First-principles data

ordered Sn₀.₇₅Ge₀.₂₅SSe in Pm, two-dimensional structure, 2-layer by r2SCAN+rVV10 → ionization potential (IP) 6.2 eV
ScSb₃Se₄Te₂, two-dimensional structure by r2SCAN (remark: doubtful) → ionization potential (IP) 5.9 eV
zinc-blende CdSe in F-43m, (110) surface, 4.3 Å film by r2SCAN → ionization potential (IP) 6.0 eV; vs experiment: CdSe (phase not stated): ionisation energy = 6.62 eV (single crystal, (110) face, 1x1 surface)
Li₂TlAsS₄(100) surface in I4̄2m, 9.9 Å thin film by HSE12+SOC → ionization potential (IP) 6.7 eV
NaAsS₂(100) surface in C2/c, 13.2 Å thin film by PBEsol → ionization potential (IP) 5.0 eV
calcium arsenide (CaAs₂) in P2₁/m, (010) slab, 5.7 Å thin film by HLE17 → ionization potential (IP) 4.7 eV
wurtzite AlP in P63mc, (11-20) surface, 11.6 Å film by r2SCAN → ionization potential (IP) 6.0 eV
ZnInNO in Pmc21, (010) surface, 11.6 Å film by TM → ionization potential (IP) 5.4 eV
GeSiS₃ in P2₁/c, two-dimensional structure, 2-layer by HSE06 → ionization potential (IP) 6.4 eV
rhodium gallium selenide (RhGaSe₃), neutral Rh vacancy defect (Vac_{Rh}) in a sheet, supercell of 20 atoms by r2SCAN (remark: doubtful) → ionization potential (IP) 5.6 eV
InAl₂NP₂(100) surface in Imm2, 3.8 Å thin film by r2SCAN → ionization potential (IP) 6.0 eV
calcium zinc phosphide (CaZnP) in C2/m, (110) slab, 3.7 Å thin film by HSE06 → ionization potential (IP) 4.2 eV
ordered Sn₀.₄Ge₀.₆Se₀.₄Te₀.₆(112̄0) surface in R3m, 6.3 Å thin film by SCAN → ionization potential (IP) 5.1 eV
silver thioaluminate(100) surface in Pna2₁, 6.6 Å thin film by PBEsol → ionization potential (IP) 5.5 eV
cadmium mercury telluride (Cd₂HgTe₃), thin film exposing the (010) face, slab thickness ca. 14 Å, Miller indices {110} referred to the underlying cubic lattice by HSE06 → ionization potential (IP) 5.5 eV
ZnHfN2 in R-3m, (11-20) surface, 13.2 Å film by HSE06 → ionization potential (IP) 4.8 eV